Simulation summary

Formula	Symmetry	Method	B0 [GPa]
Sr2Cu2Ag	Immm, orthorhombic	PET-OMAD-S (machine-learned potential)	43
BaSc2O2	I4/mmm, tetragonal	hybrid DFT (HSE06)	42
Pb3ZrTi2O9	P4mm, tetragonal	MACE-MPA-0 (machine-learned potential)	63
HgCd6SeTe6	R3m, rhombohedral	DFT (PBEsol)	42
Fr2HfF6	P-3m1, trigonal	PET-MAD-S 1.6 (machine-learned potential)	19
In2Te5 (diindium pentatelluride)	I4/m, tetragonal	DFT (LDA)	26
NbPt2	I4/mmm, tetragonal	DFT (PBEsol)	265
TaVN	P31m, trigonal	DFT (PBEsol)	291
Li2In2SeS3	C2, monoclinic	DFT (PBEsol)	38
ZrAu	P4/nmm, tetragonal	DFT (PBEsol)	144
Sr2MgNSb	P4/mmm, tetragonal	DFT (PBEsol)	57
CsPbTlCl6	P312, trigonal	MACE-MPA-0 (machine-learned potential)	10